| compound | space group | system | theory | remark | log10 of the solubility in F atoms per host atom (100 °C) | log10 of the solubility in F atoms per host atom (400 °C) | log10 of the solubility in F atoms per host atom (800 °C) |
|---|---|---|---|---|---|---|---|
| Ti2AlC | P63/mmc | interstitial F, under 1 bar of F2, if no compound forms | RPBE on rescaled r2SCAN geometries | not checked against measurements; beyond the dilute limit, so only a formal value | 30.2 | 14.8 | 7.8 |